First-principles data

Formula; Symmetry; System; Functional; Remark; Substitution energy [eV]
rhombohedral In3Te4; R-3m; bismuth substitutional on indium (site 1 of 2), 1 in 12; PET-OMAD-S (machine-learned potential); doubtful: it includes the strain energy of another functional's geometry; 0.3
chalcopyrite AlLiTe2; -; zinc substitutional on aluminum, 1 in 10; MACE-MPA-0 (machine-learned potential); -; 0.6
trigonal SnHf4Se8Te2; P3m1; arsenic substitutional on tellurium (site 1 of 2), 1 in 6; rVV10; -; 0.9
rhombohedral GaMn3Hf2; R-3m; zirconium substitutional on hafnium, 1 in 8; r2SCAN; -; 0.1
delafossite PdCoO2; R-3m; Ru substituting for Pd, 1 in 7; r2SCAN+rVV10; -; 0.9
monoclinic ordered Mg0.375Cd0.25Zn0.375O; Cm; sulfur substitutional on oxygen (site 4 of 8), 1 in 16; MACE-MPA-0 (machine-learned potential); -; 3.3
Y3Ni6Al2; Im-3m; Sn substituting for Al, 1 in 8; r2SCAN; -; 0.4
tetragonal Ga2Ru2LaB; P4/mmm; lithium substitutional on gallium, 1 in 8; r2SCAN; -; 1.4
tetragonal PtIrTiMg; I-4m2; palladium substitutional on platinum, 1 in 8; OFR2; doubtful: it includes the strain energy of another functional's geometry; 0.6
tetragonal ordered TiIn0.5Ga0.5; P4/mmm; tungsten substitutional on titanium, 1 in 16; r2SCAN; -; 1.5
orthorhombic Ga2GeO5; Pnnm; phosphorus substitutional on oxygen (site 2 of 4), 1 in 20; MS-B86bl; doubtful: it includes the strain energy of another functional's geometry; 5.0
Ag6SiSO8; I41/amd; Na substituting for Ag (5-fold site), 1 in 12; SevenNet-0+D3(BJ) (machine-learned potential); -; -2.7
face-centered cubic Co; -; tungsten on a lattice site, 1 in 27; r2SCAN; -; 1.4
orthorhombic ordered Ga0.5Al0.5BAs2; Amm2; zinc substitutional on gallium, 1 in 4; PBEsol; -; 0.3
tetragonal Ru3WTa4; I4/mmm; niobium substitutional on tantalum, 1 in 16; PBEsol; -; 0.2
Ag2ZnSiO4; Pc; Au substituting for Zn, 1 in 4; MS0; doubtful: it includes the strain energy of another functional's geometry; 4.1
ScInAlN3; P2/m; Si substituting for Al, 1 in 4; PBEsol; -; 1.9
orthorhombic ordered Ga0.875Al0.125As; Cmm2; carbon substitutional on arsenic (site 1 of 4), 1 in 16; r2SCAN+rVV10; doubtful; 2.5
C11b PdTi2; -; aluminum substitutional on palladium, 1 in 9; HSE06; -; 0.8
Mg5GaSn; P4/mmm; Zn substituting for Ga, 1 in 8; vdW-DF2; doubtful: it includes the strain energy of another functional's geometry; 0.0
Si2S3Se; Cm; Cl substituting for S (site 2 of 3), 1 in 24; r2SCAN+D3(BJ); -; 1.8
monoclinic Ni4Ti3Ge2Si2; C2/m; zinc substitutional on nickel, 1 in 12; OFR2; doubtful: it includes the strain energy of another functional's geometry; 1.5
monoclinic CdCu2GeSTe3; Cm; iodine substitutional on tellurium (site 1 of 2), 1 in 12; SevenNet-0 (machine-learned potential); -; -0.2
PbSnS2; P21/c; Al substituting for Pb, 1 in 8; r2SCAN+rVV10; -; 0.2